Al-terminated LiAlO₂ (101) (γ-LiAlO2 structure) covered by Pb (111) by r²SCAN+rVV10 (remark: this method failed a lab check: a work of adhesion's change between two substrates) => W_sep 0.640 J m-2, work of adhesion (limited to the metal's work of cohesion) 0.638 J m-2, Young–Dupré contact angle 68.2 deg
Zr₄Zn₂In₅ in P2/m, monoclinic by r²SCAN+rVV10 with HSE06's edges => r2SCAN+rVV10 n-type SBH with GaN(101̄0) using band edges from HSE06 0.74 eV, Schottky barrier E_F − E_V at the junction with GaN(101̄0) (r2SCAN+rVV10, HSE06-corrected band edges) 2.51 eV
film of TaN (101̄1) [P6̄2m] on cubic DyH₂ (110) by r²SCAN+rVV10 => W_sep 2.10 J m-2, shortest nearest-neighbor distance across the interface 1.95 Å, Φ(TaN) − Φ(DyH₂) 2.27 eV
film of MgPt on amorphous HfO₂ by DFT-r2SCAN (remark: a learned potential made the glass) => vacuum work function of the electrode cleaved from the insulator 3.52 eV, unrelaxed work of adhesion 2.29 J m-2
film of zircon-type YVO₄ (100) on chalcopyrite AgAlTe₂ (101) by r²SCAN+rVV10 => W_sep 0.437 J m-2, shortest nearest-neighbor distance across the interface 1.81 Å, interfacial dipole -0.470 eV
film of hexagonal CdS (101̄0) on trigonal La₂O₃ (011̄1) by r²SCAN+rVV10 with HSE06 band edges => barrier height for holes going from CdS to La₂O₃ 0.719 eV, barrier height for electrons going from La₂O₃ to CdS -2.36 eV
film of cubic KZnF₃ (110) on tetragonal CuInSe₂ (110) by r²SCAN+rVV10 with HSE06 band edges => barrier height for holes going from KZnF₃ to CuInSe₂ -3.87 eV, barrier height for electrons going from CuInSe₂ to KZnF₃ 1.77 eV
stack of two ZnPSe₃ monolayers by r²SCAN+rVV10 (remark: this method failed a lab check: work of separation) => work of separation W_sep 0.255 J m-2
film of anti-ThCr2Si2-type Gd₂BiO₂ (001) on hexagonal C (0001), coincidence cell 2 by r²SCAN+rVV10 => W_sep 1.44 J m-2, shortest nearest-neighbor distance across the interface 2.57 Å, Φ(Gd₂BiO₂) − Φ(C) -0.456 eV
B₂AsP in I4̄2d, tetragonal by G0W0 from r²SCAN (with r²SCAN's spin-orbit coupling added) => calculated direct QP gap (G₀W₀+SOC) 2.20 eV, calculated direct QP gap minus fundamental QP gap (G_0W_0, SOC included) 0.20 eV
film of cubic ZrRu (111) on rhombohedral KErS₂ (0001) by r²SCAN+rVV10 => shortest nearest-neighbor distance across the interface 3.34 Å, interfacial dipole 2.15 eV
film of orthorhombic Sb₂Se₃ (100) on chalcopyrite CaGeN₂ (001) by r²SCAN+rVV10 with HSE06 band edges => barrier height for holes going from Sb₂Se₃ to CaGeN₂ 0.526 eV, barrier height for electrons going from CaGeN₂ to Sb₂Se₃ -2.14 eV